Computed values

Task: estimate the r2SCAN result for a Si dangling bond (backed by three Si, a centre of the Pb family) with added OH near the interface of SiO2 on Si(110) (0.8 Å into the Si from interface 2) (remark: one site in one model; the site was built around H, so may be tight; a lower structure may be missing; not checked against measurements).
Answer: passivation energy relative to molecular O2 and H2, EF at Si mid-gap, negative when exothermic -3.95 eV and ΔE_pass (from H2O, 1/2 H2 released, EF at Si midgap, negative if exothermic) -1.46 eV